| compound | symmetry | system | functional | result |
|---|---|---|---|---|
| (100)-oriented monoclinic Se1 Te1 surface | C2, monoclinic | 16.5 Å film | GGA-PBE | ionization potential 5.30 eV |
| (10-10)-oriented alpha-NaS surface | - | 17.6 Å film | PET-OMAD-S (machine-learned potential) | surface energy 0.47 J/m² |